First-principles data

At the HSE06 level, neutral rhodium on the vanadium site (site 1 of 2) in Rh<sub>2</sub>V<sub>5</sub>Ta [P-4m2, No. 115] (32-atom cell, from the pure elements) (remark: doubtful: it includes the strain energy of another functional's geometry) shows an E<sub>f</sub> of -0.34 eV. According to LDA, a neutral Ga-on-Al antisite in Al2GaB3N6 [P31m] (36-atom cell, from the pure elements) (remark: doubtful: it includes the strain energy of another functional's geometry) has an E<sub>f</sub> of 1.96 eV. According to PBEsol, a neutral Mn vacancy (site 1 of 3) in Mn5Co6Ge [Immm] (24-atom cell, from the pure elements) has an E<sub>f</sub> of 2.32 eV. At the PET-MAD-S 1.6 (machine-learned potential) level, neutral interstitial lanthanum in NiLaGe [P4/nmm, No. 129] (24-atom cell, from the pure elements) shows an E<sub>f</sub> of 2.37 eV. At the HSE06 level, a neutral vacant tantalum site (13-fold site) in Ta<sub>5</sub>Sb<sub>4</sub> [I4/m, No. 87] (27-atom cell, Sb-rich) (remark: doubtful: it includes the strain energy of another functional's geometry) shows an E<sub>f</sub> of 1.65 eV. According to r2SCAN, a neutral vacant aluminum site in Al<sub>3</sub>NiPtCoZr<sub>3</sub> [P3, No. 143] (27-atom cell, from the pure elements) has an E<sub>f</sub> of 2.99 eV. At the r²SCAN+D3(BJ)-ATM+SOC level, a neutral Se vacancy in Cu2Ga2SeTe3 [C2] (32-atom cell, from the pure elements) (remark: doubtful: it includes the strain energy of another functional's geometry) shows an E<sub>f</sub> of 2.98 eV. At the HSE06 level, a neutral vacant silicon site (site 2 of 4) in Y<sub>3</sub>CaSi<sub>8</sub> [P-4m2, No. 115] (48-atom cell, from the pure elements) (remark: doubtful: it includes the strain energy of another functional's geometry) shows an E<sub>f</sub> of -0.19 eV.